Simulation summary

silver copper chloride (AgCuCl6) [P312, No. 149] by PBEsol+SOC => electronic density of states near the Fermi level (within about 0.2 eV) 1.042 states/eV per atom